DFT results

Compound; Symmetry; Case; Method; Remark; Result; experimental value
CaRuIrSi2(100) surface; No. 119; slab thickness = 8.2 Å; rev-vdW-DF2; doubtful: it includes the strain energy of another functional's geometry; specific surface energy 2.1 J/m^2; -
Ti2Co3Si; P63/mmc; (10-10) surface, 12.4 Å film; DFT-PBEsol; -; theoretical bandgap 0.0 eV; -
GaSF; No. 160; nanosheet, 2-layer slab; rVV10; doubtful: two programs disagree under rVV10; cleaving energy 0.8 J/m^2; -
Co3Sn2; R-3m; neutral Sn vacancy (6-fold site), 30-atom cell, Co-rich; DFT-r2SCAN; -; formation energy E_f 1.9 eV; -
Sr2Rh3Sn; R-3m; neutral Rh vacancy, 24-atom cell, from the pure elements; PET-MAD-S 1.6 (machine-learned potential); -; formation energy E_f 1.0 eV; -
YAu2(001) surface; No. 139; slab thickness = 4.5 Å; DFT-PBEsol; -; electronic density of states near the Fermi level (within about 0.2 eV) 0.657 states/eV per atom; -
CdZn2S3; No. 157; point defect As_S (next to 2 Cd and 2 Zn), 1 out of 18; DFT-r2SCAN; -; "net magnetic moment of the simulation cell (spin only) 1 μB; maximum local spin moment 0.280 μB"; -
ZrIrPdAl; F-43m; (110) surface, 9.0 Å film; DFT-PBEsol; -; specific surface energy 1.7 J/m^2; -
Sn2OF5; No. 12; point defect Br_O, 1 out of 4; DFT-r2SCAN; -; "theoretical largest eigenvalue gap in the neighborhood of the Fermi level 1.912 eV; theoretical HOMO-LUMO energy gap ΔE_HL 0.000 eV"; -
Pd5SnGe; No. 123; point defect Pd_Sn^{0}, 28-atom supercell, referenced to the pure elements; DFT-HSE06; doubtful: it includes the strain energy of another functional's geometry; formation energy E_f 2.4 eV; -
Mn2Rh3Ge(11-20) surface; No. 164; slab thickness = 8.5 Å; DFT-PBEsol; -; "electronic density of states near the Fermi level (within about 0.2 eV) 0.828 states/eV per atom; spin polarisation near the Fermi level 25.66 %; maximum local spin moment 3.877 μB"; -
W2Mo3AlN6; No. 156; point defect W_Al^{0}, 48-atom supercell, referenced to the pure elements; DFT-r2SCAN; doubtful; formation energy E_f 2.7 eV; -
MgCu2(10-10) surface; No. 194; slab thickness = 12.8 Å; DFT-PBEsol; -; electronic density of states near the Fermi level (within about 0.2 eV) 0.376 states/eV per atom; -
silver(I) chloride (AgCl); No. 160; (11-20) surface plane, slab thickness = 6.3 Å; DFT-HSE06; -; theoretical min. direct gap 3.193 eV; bulk AgCl (phase not stated): smallest direct gap = 5.46 eV (4.2 K, exciton peak plus binding energy, optical absorption)
Mo2Ru3Ni(11-20) surface; No. 156; slab thickness = 5.4 Å; DFT-HSE06; doubtful: it includes the strain energy of another functional's geometry; specific surface energy 2.8 J/m^2; -
ZrRuGe; No. 62; -; DFT-PBEsol; doubtful: the average over energy may be far from the value at the Fermi level itself, and can even change the other way; electronic density of states near the Fermi level (within about 0.4 eV) 0.531 states/eV per atom; -
BaCuSe2(001) surface; No. 129; slab thickness = 9.4 Å; DFT-r2SCAN; -; "mean nearest-neighbor separation 2.662 Å; extent of the slab's atomic coordinates along the surface normal 6.804 Å; closest atom–atom distance 2.387 Å"; -
MnFe2Co3; Cmmm; (010) surface, 6.0 Å film; DFT-PBEsol; -; theoretical bandgap 0.0 eV; -
Zr2V3Ru(10-10) surface; No. 194; slab thickness = 9.0 Å; DFT-HSE06; -; work function Φ 3.3 eV; -
Pd8AgGa2; C2/m; -; r2SCAN+SOC; doubtful: it includes the strain energy of another functional's geometry; E_f -0.4 eV/atom; -
LaGa2Si2; P-3m1; Sb substituting for Si, 1 in 18; DFT (LDA); doubtful: it includes the strain energy of another functional's geometry; substitution energy -0.1 eV; -
molybdenum mononitride (MoN); No. 159; point defect As_Mo (site 1 of 2), 1 out of 24; DFT (LDA); -; electronic density of states near the Fermi level (within about 0.4 eV) 0.411 states/eV per atom; -
CrAuF6; No. 148; -; DFT-HSE06; -; "theoretical largest eigenvalue gap in the neighborhood of the Fermi level 3.212 eV; theoretical HOMO-LUMO energy gap ΔE_HL 1.984 eV; maximum local spin moment 2.726 μB"; -
Mg2ZrTi; No. 99; -; DFT-PBEsol; -; "electronic density of states near the Fermi level (within about 0.2 eV) 0.661 states/eV per atom; average Fermi velocity 3.244 10⁵ m/s"; -